Computed values

With PET-OMat-S (machine-learned potential), we obtain for the (100) surface of Pd2GeSi (space group Pmn21) (3.5 Å film) a specific surface energy of 0.98 J/m2.

With DFT (PBE), we obtain for VNbAsP (space group #44) a unit-cell parameter a of 3.323 Å, a b of 3.337 Å, a c-axis lattice parameter of 11.30 Å, a ρ of 6.618 g/cm³, an average nearest-neighbour interatomic distance of 2.500 Å and a minimum interatomic distance of 2.486 Å.

Calculations on As substituting for S (site 3 of 4) in GeSb2S4 (space group R3m) (1 in 16) with DFT (LDA) yield a ΔE_sub of 0.87 eV.

With DFT (LDA), we obtain for a sheet of ordered Sb2Te0.25S2.75 a mixing enthalpy ΔH_mix with respect to Sb2Te3 and Sb2S3 in the same 2D structure of 18.09 meV per atom.

Calculations on Al2Ga3InAs2N4 (space group #8) with DFT (PBE) yield an average distance between N and its 4 nearest neighbours of 2.034 Å and an average distance between As and its 4 nearest neighbours of 2.478 Å.

Calculations on the (110) surface of PdNiSi2 (space group Pmc21) (8.8 Å film) with DFT (PBEsol) yield an E_vac − EF of 4.75 eV.

Calculations on a zinc-on-gallium substitution (Zn_{Ga}) (next to 3 As and 1 P) in Ga4In2PAs5 (space group #25) (site fraction 1/8) with PET-OMat-S (machine-learned potential) yield a ΔE_sub of 0.46 eV.

Calculations on a sheet of CdTeMoO6 (space group #113) (number of layers: 1) with PBE0@PBE yield a computed minimum vertical band gap of 5.593 eV. Measurements on bulk CdTeMoO6 (tetragonal, P-421m) find a band gap of 3.59 eV.